Relaxed structures from a DFT study of NH2 adsorbed on Ir(111) precovered with 2.9 CH2CHCH2 per nm²

They can include metastable forms and reference structures, such as a clean host or a free molecule. Learned potentials proposed many of the starting structures, and made any amorphous part.

A slab (C9H17Ir96N), relaxed in rev-vdW-DF2 with the first 64 atoms held:
123
Lattice="10.9144 0 0 -5.4572 9.4522 0 0 0 27.5" pbc="T T F"
Ir 1.364 0.788 6
Ir 4.093 0.788 6
Ir 6.822 0.788 6
Ir 9.55 0.788 6
Ir 0 3.151 6
Ir 2.729 3.151 6
Ir 5.457 3.151 6
Ir 8.186 3.151 6
Ir -1.364 5.514 6
Ir 1.364 5.514 6
Ir 4.093 5.514 6
Ir 6.822 5.514 6
Ir -2.729 7.877 6
Ir 0 7.877 6
Ir 2.729 7.877 6
Ir 5.457 7.877 6
Ir 0 0 8.228
Ir 2.729 0 8.228
Ir 5.457 0 8.228
Ir 8.186 0 8.228
Ir -1.364 2.363 8.228
Ir 1.364 2.363 8.228
Ir 4.093 2.363 8.228
Ir 6.822 2.363 8.228
Ir -2.729 4.726 8.228
Ir 0 4.726 8.228
Ir 2.729 4.726 8.228
Ir 5.457 4.726 8.228
Ir -4.093 7.089 8.228
Ir -1.364 7.089 8.228
Ir 1.364 7.089 8.228
Ir 4.093 7.089 8.228
Ir 0 1.575 10.456
Ir 2.729 1.575 10.456
Ir 5.457 1.575 10.456
Ir 8.186 1.575 10.456
Ir -1.364 3.938 10.456
Ir 1.364 3.938 10.456
Ir 4.093 3.938 10.456
Ir 6.822 3.938 10.456
Ir -2.729 6.301 10.456
Ir 0 6.301 10.456
Ir 2.729 6.301 10.456
Ir 5.457 6.301 10.456
Ir -4.093 8.665 10.456
Ir -1.364 8.665 10.456
Ir 1.364 8.665 10.456
Ir 4.093 8.665 10.456
Ir 1.364 0.788 12.684
Ir 4.093 0.788 12.684
Ir 6.822 0.788 12.684
Ir 9.55 0.788 12.684
Ir 0 3.151 12.684
Ir 2.729 3.151 12.684
Ir 5.457 3.151 12.684
Ir 8.186 3.151 12.684
Ir -1.364 5.514 12.684
Ir 1.364 5.514 12.684
Ir 4.093 5.514 12.684
Ir 6.822 5.514 12.684
Ir -2.729 7.877 12.684
Ir 0 7.877 12.684
Ir 2.729 7.877 12.684
Ir 5.457 7.877 12.684
Ir 4.096 2.345 14.931
Ir 6.832 2.341 14.938
Ir -1.358 2.364 14.891
Ir -2.732 4.736 14.876
Ir 0.015 4.728 14.884
Ir 2.737 4.715 14.888
Ir 5.466 4.727 14.883
Ir -4.085 7.092 14.921
Ir -1.351 7.084 14.94
Ir 1.369 7.074 14.925
Ir 4.092 7.064 14.916
Ir -5.441 9.447 14.902
Ir -2.736 9.445 14.922
Ir -0.008 9.449 14.894
Ir 2.731 9.447 14.886
Ir 1.379 2.336 14.971
Ir 6.825 3.931 17.04
Ir -1.367 3.985 17.021
Ir 4.065 8.633 17.011
Ir -0.034 1.6 17.149
Ir 1.371 3.927 17.051
Ir 4.12 3.968 17.051
Ir -1.366 8.647 17.053
Ir -4.134 8.674 17.145
Ir 1.374 8.689 17.053
Ir 5.489 1.58 17.161
Ir 8.209 1.585 17.177
Ir -2.72 6.258 17.156
Ir -0.007 6.324 17.18
Ir 2.767 6.301 17.203
Ir 5.491 6.285 17.192
Ir 2.728 1.59 17.271
N 9.548 1.579 18.793
C -3.283 6.12 19.204
C 6.273 6.738 19.174
C -4.555 8.23 19.189
C 3.815 1.016 19.279
C 5.187 1.53 19.27
C 1.437 5.667 19.282
C 0.157 6.329 19.315
H 9.536 0.748 19.391
C 2.65 1.831 19.408
H -1.382 2.428 19.367
H 1.42 4.568 19.368
C 2.714 6.311 19.352
H -1.759 9.385 19.437
H 7.63 5.074 19.548
H 5.426 8.704 19.528
H 5.919 0.844 19.713
H 5.285 2.548 19.672
H 2.812 2.87 19.712
H -0.66 5.723 19.718
H 3.538 5.697 19.728
H 2.717 7.341 19.729
H 0.17 7.356 19.701
H 1.736 1.381 19.802
H 5.524 6.286 19.847
H -2.549 6.708 19.781
H -3.714 8.609 19.797

A slab (C9H17Ir96N), relaxed in rev-vdW-DF2 with the first 64 atoms held:
123
Lattice="10.9144 0 0 -5.4572 9.4522 0 0 0 27.5" pbc="T T F"
Ir 1.364 0.788 6
Ir 4.093 0.788 6
Ir 6.822 0.788 6
Ir 9.55 0.788 6
Ir 0 3.151 6
Ir 2.729 3.151 6
Ir 5.457 3.151 6
Ir 8.186 3.151 6
Ir -1.364 5.514 6
Ir 1.364 5.514 6
Ir 4.093 5.514 6
Ir 6.822 5.514 6
Ir -2.729 7.877 6
Ir 0 7.877 6
Ir 2.729 7.877 6
Ir 5.457 7.877 6
Ir 0 0 8.228
Ir 2.729 0 8.228
Ir 5.457 0 8.228
Ir 8.186 0 8.228
Ir -1.364 2.363 8.228
Ir 1.364 2.363 8.228
Ir 4.093 2.363 8.228
Ir 6.822 2.363 8.228
Ir -2.729 4.726 8.228
Ir 0 4.726 8.228
Ir 2.729 4.726 8.228
Ir 5.457 4.726 8.228
Ir -4.093 7.089 8.228
Ir -1.364 7.089 8.228
Ir 1.364 7.089 8.228
Ir 4.093 7.089 8.228
Ir 0 1.575 10.456
Ir 2.729 1.575 10.456
Ir 5.457 1.575 10.456
Ir 8.186 1.575 10.456
Ir -1.364 3.938 10.456
Ir 1.364 3.938 10.456
Ir 4.093 3.938 10.456
Ir 6.822 3.938 10.456
Ir -2.729 6.301 10.456
Ir 0 6.301 10.456
Ir 2.729 6.301 10.456
Ir 5.457 6.301 10.456
Ir -4.093 8.665 10.456
Ir -1.364 8.665 10.456
Ir 1.364 8.665 10.456
Ir 4.093 8.665 10.456
Ir 1.364 0.788 12.684
Ir 4.093 0.788 12.684
Ir 6.822 0.788 12.684
Ir 9.55 0.788 12.684
Ir 0 3.151 12.684
Ir 2.729 3.151 12.684
Ir 5.457 3.151 12.684
Ir 8.186 3.151 12.684
Ir -1.364 5.514 12.684
Ir 1.364 5.514 12.684
Ir 4.093 5.514 12.684
Ir 6.822 5.514 12.684
Ir -2.729 7.877 12.684
Ir 0 7.877 12.684
Ir 2.729 7.877 12.684
Ir 5.457 7.877 12.684
Ir 2.721 0.001 14.931
Ir 5.455 0.005 14.89
Ir 4.096 2.349 14.927
Ir 6.832 2.345 14.938
Ir -1.354 2.358 14.89
Ir 0.013 4.734 14.894
Ir 2.734 4.721 14.886
Ir 5.457 4.737 14.905
Ir 8.182 4.727 14.862
Ir -1.343 7.094 14.911
Ir 1.364 7.077 14.92
Ir 4.098 7.068 14.906
Ir 6.815 7.09 14.918
Ir -5.437 9.441 14.907
Ir 2.738 9.448 14.889
Ir 1.373 2.331 14.958
Ir 1.367 3.922 17.036
Ir 6.845 3.939 17.048
Ir -1.381 3.992 17.032
Ir 4.094 3.962 17.045
Ir -2.7 6.272 17.042
Ir -1.35 8.641 17.041
Ir 4.065 8.618 17.01
Ir 1.375 8.689 17.05
Ir -0.028 1.587 17.143
Ir 5.487 1.58 17.157
Ir 8.213 1.584 17.18
Ir 2.721 6.291 17.174
Ir -4.09 8.642 17.158
Ir 2.735 1.591 17.302
Ir -0.004 6.3 17.32
Ir 5.484 6.266 17.311
N 9.559 1.552 18.793
C 3.736 1.126 19.301
C 5.141 1.57 19.259
C 0.873 5.804 19.299
C 2.276 6.272 19.262
C 5.546 7.256 19.305
C -4.298 8.275 19.251
H 9.541 0.715 19.382
C 2.622 2.01 19.414
H -1.375 2.396 19.375
C 5.786 5.854 19.41
C -0.253 6.67 19.43
H 3.565 0.067 19.525
H 0.722 4.74 19.523
H 2.829 3.06 19.646
H 6.803 5.511 19.626
H 4.543 7.614 19.562
H -3.343 7.899 19.647
H 5.838 0.86 19.724
H 5.293 2.586 19.651
H 2.381 7.295 19.655
H -0.073 7.718 19.693
H 1.687 1.636 19.835
H 5.003 5.208 19.816
H 2.962 5.583 19.773
H -1.195 6.261 19.807
H -4.583 9.211 19.751

A slab (C9H17Ir96N), relaxed in rev-vdW-DF2 with the first 64 atoms held:
123
Lattice="10.9144 0 0 -5.4572 9.4522 0 0 0 27.5" pbc="T T F"
Ir 1.364 0.788 6
Ir 4.093 0.788 6
Ir 6.822 0.788 6
Ir 9.55 0.788 6
Ir 0 3.151 6
Ir 2.729 3.151 6
Ir 5.457 3.151 6
Ir 8.186 3.151 6
Ir -1.364 5.514 6
Ir 1.364 5.514 6
Ir 4.093 5.514 6
Ir 6.822 5.514 6
Ir -2.729 7.877 6
Ir 0 7.877 6
Ir 2.729 7.877 6
Ir 5.457 7.877 6
Ir 0 0 8.228
Ir 2.729 0 8.228
Ir 5.457 0 8.228
Ir 8.186 0 8.228
Ir -1.364 2.363 8.228
Ir 1.364 2.363 8.228
Ir 4.093 2.363 8.228
Ir 6.822 2.363 8.228
Ir -2.729 4.726 8.228
Ir 0 4.726 8.228
Ir 2.729 4.726 8.228
Ir 5.457 4.726 8.228
Ir -4.093 7.089 8.228
Ir -1.364 7.089 8.228
Ir 1.364 7.089 8.228
Ir 4.093 7.089 8.228
Ir 0 1.575 10.456
Ir 2.729 1.575 10.456
Ir 5.457 1.575 10.456
Ir 8.186 1.575 10.456
Ir -1.364 3.938 10.456
Ir 1.364 3.938 10.456
Ir 4.093 3.938 10.456
Ir 6.822 3.938 10.456
Ir -2.729 6.301 10.456
Ir 0 6.301 10.456
Ir 2.729 6.301 10.456
Ir 5.457 6.301 10.456
Ir -4.093 8.665 10.456
Ir -1.364 8.665 10.456
Ir 1.364 8.665 10.456
Ir 4.093 8.665 10.456
Ir 1.364 0.788 12.684
Ir 4.093 0.788 12.684
Ir 6.822 0.788 12.684
Ir 9.55 0.788 12.684
Ir 0 3.151 12.684
Ir 2.729 3.151 12.684
Ir 5.457 3.151 12.684
Ir 8.186 3.151 12.684
Ir -1.364 5.514 12.684
Ir 1.364 5.514 12.684
Ir 4.093 5.514 12.684
Ir 6.822 5.514 12.684
Ir -2.729 7.877 12.684
Ir 0 7.877 12.684
Ir 2.729 7.877 12.684
Ir 5.457 7.877 12.684
Ir 0.012 0 14.903
Ir 2.732 0.003 14.919
Ir 4.104 2.349 14.938
Ir 6.839 2.339 14.93
Ir -1.355 2.366 14.902
Ir 1.366 2.355 14.93
Ir -2.735 4.744 14.875
Ir 0.019 4.743 14.892
Ir 2.747 4.716 14.907
Ir 5.456 4.711 14.908
Ir -4.091 7.091 14.928
Ir -1.36 7.102 14.905
Ir 1.374 7.082 14.931
Ir 4.099 7.069 14.896
Ir 0.018 9.445 14.908
Ir 2.738 9.436 14.912
Ir 6.872 3.932 17.029
Ir -1.364 4.018 17.037
Ir 1.345 3.972 17.044
Ir 4.143 8.609 17.015
Ir -1.343 8.705 17.037
Ir -0.015 1.608 17.151
Ir 2.692 1.597 17.155
Ir 5.518 1.568 17.162
Ir 8.23 1.583 17.162
Ir 4.109 3.911 17.169
Ir -2.736 6.313 17.176
Ir -0.032 6.319 17.172
Ir 2.772 6.29 17.16
Ir 5.466 6.253 17.161
Ir 1.39 8.641 17.182
Ir -4.068 8.684 17.16
N 9.572 1.551 18.783
C 5.324 2.148 19.202
C 2.847 2.238 19.186
C 4.114 3.026 19.167
C 6.094 6.075 19.191
C -3.491 6.75 19.171
C 0.139 6.927 19.206
C 2.613 6.892 19.198
C 1.388 7.743 19.177
C -3.609 8.238 19.192
H 9.583 0.707 19.363
H -1.354 2.389 19.372
H 6.234 2.659 19.549
H 1.969 2.829 19.491
H 6.15 5.025 19.511
H 3.513 7.44 19.515
H -0.743 7.492 19.538
H -2.684 8.741 19.509
H 5.181 1.213 19.772
H 2.9 1.314 19.787
H 4.141 3.926 19.809
H 0.226 5.991 19.785
H 2.513 5.963 19.788
H -2.71 6.31 19.817
H 5.331 6.604 19.788
H -4.457 8.617 19.79
H 1.4 8.638 19.826

A slab (C9H17Ir96N), relaxed in rev-vdW-DF2 with the first 64 atoms held:
123
Lattice="10.9144 0 0 -5.4572 9.4522 0 0 0 27.5" pbc="T T F"
Ir 1.364 0.788 6
Ir 4.093 0.788 6
Ir 6.822 0.788 6
Ir 9.55 0.788 6
Ir 0 3.151 6
Ir 2.729 3.151 6
Ir 5.457 3.151 6
Ir 8.186 3.151 6
Ir -1.364 5.514 6
Ir 1.364 5.514 6
Ir 4.093 5.514 6
Ir 6.822 5.514 6
Ir -2.729 7.877 6
Ir 0 7.877 6
Ir 2.729 7.877 6
Ir 5.457 7.877 6
Ir 0 0 8.228
Ir 2.729 0 8.228
Ir 5.457 0 8.228
Ir 8.186 0 8.228
Ir -1.364 2.363 8.228
Ir 1.364 2.363 8.228
Ir 4.093 2.363 8.228
Ir 6.822 2.363 8.228
Ir -2.729 4.726 8.228
Ir 0 4.726 8.228
Ir 2.729 4.726 8.228
Ir 5.457 4.726 8.228
Ir -4.093 7.089 8.228
Ir -1.364 7.089 8.228
Ir 1.364 7.089 8.228
Ir 4.093 7.089 8.228
Ir 0 1.575 10.456
Ir 2.729 1.575 10.456
Ir 5.457 1.575 10.456
Ir 8.186 1.575 10.456
Ir -1.364 3.938 10.456
Ir 1.364 3.938 10.456
Ir 4.093 3.938 10.456
Ir 6.822 3.938 10.456
Ir -2.729 6.301 10.456
Ir 0 6.301 10.456
Ir 2.729 6.301 10.456
Ir 5.457 6.301 10.456
Ir -4.093 8.665 10.456
Ir -1.364 8.665 10.456
Ir 1.364 8.665 10.456
Ir 4.093 8.665 10.456
Ir 1.364 0.788 12.684
Ir 4.093 0.788 12.684
Ir 6.822 0.788 12.684
Ir 9.55 0.788 12.684
Ir 0 3.151 12.684
Ir 2.729 3.151 12.684
Ir 5.457 3.151 12.684
Ir 8.186 3.151 12.684
Ir -1.364 5.514 12.684
Ir 1.364 5.514 12.684
Ir 4.093 5.514 12.684
Ir 6.822 5.514 12.684
Ir -2.729 7.877 12.684
Ir 0 7.877 12.684
Ir 2.729 7.877 12.684
Ir 5.457 7.877 12.684
Ir 1.368 2.341 14.88
Ir -1.347 2.371 14.936
Ir 4.092 2.373 14.907
Ir 6.826 2.36 14.875
Ir -2.717 4.73 14.897
Ir 0.011 4.729 14.88
Ir 2.743 4.733 14.909
Ir 5.448 4.719 14.9
Ir -4.095 7.109 14.9
Ir -1.343 7.103 14.912
Ir 4.079 7.086 14.886
Ir -2.726 9.434 14.93
Ir 0.002 9.436 14.924
Ir 2.717 9.443 14.903
Ir -5.452 9.451 14.917
Ir 1.362 7.094 14.983
Ir 2.757 1.581 17.036
Ir 5.486 1.603 17.038
Ir 1.406 3.88 17.017
Ir -2.77 6.314 17.024
Ir 5.479 6.305 17.03
Ir 4.078 8.645 17.04
Ir 8.184 1.597 17.051
Ir 6.848 3.925 17.066
Ir -0.007 6.224 17.11
Ir -0.004 1.565 17.16
Ir -1.349 3.936 17.166
Ir 2.755 6.278 17.171
Ir -1.343 8.665 17.177
Ir 4.128 3.917 17.314
Ir -4.106 8.651 17.312
Ir 1.385 8.686 17.322
N -0.695 5.098 18.784
C 1.265 0.25 19.306
C 0.179 1.248 19.259
C 4.112 4.95 19.295
C 2.991 5.913 19.261
C 0.548 8.324 19.335
C -0.88 8.711 19.265
C 3.967 3.537 19.433
H 0.017 4.655 19.375
H -1.434 5.506 19.365
C -4.394 8.295 19.423
C 1.633 9.243 19.413
H 2.265 0.635 19.533
H 5.107 5.37 19.496
H 4.402 0.279 19.639
H 6.886 0.851 19.593
H 0.752 7.29 19.622
H 10.136 0.877 19.651
H 0.453 2.198 19.741
H 2.985 3.138 19.704
H 2.062 5.484 19.667
H 5.511 7.938 19.651
H 4.816 2.958 19.807
H 3.232 6.858 19.767
H -3.597 7.674 19.837
H -1.531 7.994 19.785
H 2.589 8.897 19.815

A slab (C9H17Ir96N), relaxed in rev-vdW-DF2 with the first 64 atoms held:
123
Lattice="10.9144 0 0 -5.4572 9.4522 0 0 0 27.5" pbc="T T F"
Ir 1.364 0.788 6
Ir 4.093 0.788 6
Ir 6.822 0.788 6
Ir 9.55 0.788 6
Ir 0 3.151 6
Ir 2.729 3.151 6
Ir 5.457 3.151 6
Ir 8.186 3.151 6
Ir -1.364 5.514 6
Ir 1.364 5.514 6
Ir 4.093 5.514 6
Ir 6.822 5.514 6
Ir -2.729 7.877 6
Ir 0 7.877 6
Ir 2.729 7.877 6
Ir 5.457 7.877 6
Ir 0 0 8.228
Ir 2.729 0 8.228
Ir 5.457 0 8.228
Ir 8.186 0 8.228
Ir -1.364 2.363 8.228
Ir 1.364 2.363 8.228
Ir 4.093 2.363 8.228
Ir 6.822 2.363 8.228
Ir -2.729 4.726 8.228
Ir 0 4.726 8.228
Ir 2.729 4.726 8.228
Ir 5.457 4.726 8.228
Ir -4.093 7.089 8.228
Ir -1.364 7.089 8.228
Ir 1.364 7.089 8.228
Ir 4.093 7.089 8.228
Ir 0 1.575 10.456
Ir 2.729 1.575 10.456
Ir 5.457 1.575 10.456
Ir 8.186 1.575 10.456
Ir -1.364 3.938 10.456
Ir 1.364 3.938 10.456
Ir 4.093 3.938 10.456
Ir 6.822 3.938 10.456
Ir -2.729 6.301 10.456
Ir 0 6.301 10.456
Ir 2.729 6.301 10.456
Ir 5.457 6.301 10.456
Ir -4.093 8.665 10.456
Ir -1.364 8.665 10.456
Ir 1.364 8.665 10.456
Ir 4.093 8.665 10.456
Ir 1.364 0.788 12.684
Ir 4.093 0.788 12.684
Ir 6.822 0.788 12.684
Ir 9.55 0.788 12.684
Ir 0 3.151 12.684
Ir 2.729 3.151 12.684
Ir 5.457 3.151 12.684
Ir 8.186 3.151 12.684
Ir -1.364 5.514 12.684
Ir 1.364 5.514 12.684
Ir 4.093 5.514 12.684
Ir 6.822 5.514 12.684
Ir -2.729 7.877 12.684
Ir 0 7.877 12.684
Ir 2.729 7.877 12.684
Ir 5.457 7.877 12.684
Ir 2.724 0.005 14.924
Ir 1.365 2.341 14.927
Ir 4.095 2.348 14.932
Ir 6.835 2.341 14.924
Ir -1.362 2.358 14.89
Ir -2.736 4.737 14.886
Ir 0.02 4.733 14.87
Ir 2.748 4.73 14.937
Ir 5.449 4.702 14.886
Ir -4.083 7.093 14.924
Ir -1.372 7.106 14.889
Ir 1.38 7.093 14.92
Ir 4.096 7.074 14.875
Ir -5.436 9.438 14.935
Ir 0.013 9.449 14.931
Ir 2.733 9.446 14.906
Ir -1.355 4.005 17.028
Ir 1.323 3.956 17.043
Ir 6.844 3.957 17.039
Ir -0.02 6.29 17.047
Ir 4.121 8.595 17.015
Ir -1.344 8.68 17.049
Ir -0.025 1.607 17.148
Ir 2.692 1.599 17.144
Ir 5.513 1.577 17.148
Ir 8.223 1.599 17.137
Ir 5.442 6.252 17.052
Ir 4.129 3.908 17.194
Ir -2.724 6.278 17.168
Ir 1.35 8.656 17.155
Ir 2.733 6.263 17.273
Ir -4.1 8.651 17.291
N 9.548 1.579 18.777
C 5.345 2.096 19.199
C 2.874 2.191 19.19
C 4.142 2.978 19.175
C -2.84 6.595 19.266
C 2.637 7.525 19.29
C -3.093 8.043 19.276
C 1.495 8.434 19.267
H 9.566 0.75 19.377
H -1.378 2.428 19.35
C 2.574 6.108 19.415
H 3.624 7.983 19.439
C -4.382 8.634 19.423
H -2.217 8.687 19.443
H 1.998 2.776 19.51
H 6.256 2.603 19.552
H 1.619 5.663 19.712
H 7.247 5.998 19.674
H -1.879 6.316 19.718
H 0.568 7.996 19.663
H 5.722 7.967 19.735
H 1.701 9.418 19.705
H 1.009 0.201 19.813
H 5.193 1.155 19.757
H 2.946 1.27 19.795
H 4.186 3.851 19.849
H 3.456 5.607 19.819

A slab (C9H15Ir96), relaxed in rev-vdW-DF2 with the first 64 atoms held:
120
Lattice="10.9144 0 0 -5.4572 9.4522 0 0 0 27.5" pbc="T T F"
Ir 1.364 0.788 6
Ir 4.093 0.788 6
Ir 6.822 0.788 6
Ir 9.55 0.788 6
Ir 0 3.151 6
Ir 2.729 3.151 6
Ir 5.457 3.151 6
Ir 8.186 3.151 6
Ir -1.364 5.514 6
Ir 1.364 5.514 6
Ir 4.093 5.514 6
Ir 6.822 5.514 6
Ir -2.729 7.877 6
Ir 0 7.877 6
Ir 2.729 7.877 6
Ir 5.457 7.877 6
Ir 0 0 8.228
Ir 2.729 0 8.228
Ir 5.457 0 8.228
Ir 8.186 0 8.228
Ir -1.364 2.363 8.228
Ir 1.364 2.363 8.228
Ir 4.093 2.363 8.228
Ir 6.822 2.363 8.228
Ir -2.729 4.726 8.228
Ir 0 4.726 8.228
Ir 2.729 4.726 8.228
Ir 5.457 4.726 8.228
Ir -4.093 7.089 8.228
Ir -1.364 7.089 8.228
Ir 1.364 7.089 8.228
Ir 4.093 7.089 8.228
Ir 0 1.575 10.456
Ir 2.729 1.575 10.456
Ir 5.457 1.575 10.456
Ir 8.186 1.575 10.456
Ir -1.364 3.938 10.456
Ir 1.364 3.938 10.456
Ir 4.093 3.938 10.456
Ir 6.822 3.938 10.456
Ir -2.729 6.301 10.456
Ir 0 6.301 10.456
Ir 2.729 6.301 10.456
Ir 5.457 6.301 10.456
Ir -4.093 8.665 10.456
Ir -1.364 8.665 10.456
Ir 1.364 8.665 10.456
Ir 4.093 8.665 10.456
Ir 1.364 0.788 12.684
Ir 4.093 0.788 12.684
Ir 6.822 0.788 12.684
Ir 9.55 0.788 12.684
Ir 0 3.151 12.684
Ir 2.729 3.151 12.684
Ir 5.457 3.151 12.684
Ir 8.186 3.151 12.684
Ir -1.364 5.514 12.684
Ir 1.364 5.514 12.684
Ir 4.093 5.514 12.684
Ir 6.822 5.514 12.684
Ir -2.729 7.877 12.684
Ir 0 7.877 12.684
Ir 2.729 7.877 12.684
Ir 5.457 7.877 12.684
Ir 2.724 0.004 14.934
Ir 5.449 0.007 14.892
Ir -1.352 2.358 14.893
Ir 1.388 2.353 14.921
Ir 4.094 2.355 14.923
Ir 6.809 2.358 14.901
Ir -2.728 4.728 14.873
Ir 0.007 4.737 14.903
Ir 2.735 4.734 14.891
Ir 5.458 4.745 14.909
Ir -1.345 7.091 14.914
Ir 1.362 7.078 14.924
Ir 4.098 7.073 14.93
Ir 6.816 7.091 14.924
Ir -5.436 9.432 14.897
Ir 2.735 9.44 14.887
Ir 1.364 3.912 17.037
Ir 6.847 3.923 17.047
Ir 4.095 3.963 17.045
Ir -2.696 6.258 17.045
Ir -1.349 8.638 17.041
Ir 4.064 8.688 17.049
Ir -0.016 1.569 17.065
Ir 8.204 1.57 17.073
Ir -1.379 3.916 17.061
Ir 1.375 8.7 17.052
Ir 5.484 1.586 17.169
Ir 2.723 6.3 17.167
Ir -4.093 8.652 17.155
Ir 2.735 1.589 17.302
Ir -0.012 6.288 17.302
Ir 5.484 6.273 17.3
C 3.689 1.144 19.302
C 5.098 1.581 19.263
C 0.881 5.787 19.287
C 2.274 6.279 19.255
C 5.547 7.274 19.303
C -4.288 8.278 19.25
C 2.58 2.034 19.413
C 5.771 5.871 19.409
C -0.262 6.63 19.422
H 3.513 0.088 19.538
H 0.742 4.719 19.499
H 4.549 7.652 19.548
H 2.791 3.085 19.636
H 6.783 5.516 19.627
H 2.367 7.303 19.647
H -3.334 7.892 19.639
H 5.789 0.871 19.738
H 5.253 2.597 19.653
H -0.103 7.679 19.691
H -4.571 9.216 19.745
H 1.637 1.672 19.827
H 4.98 5.233 19.81
H 2.969 5.597 19.763
H -1.193 6.196 19.795
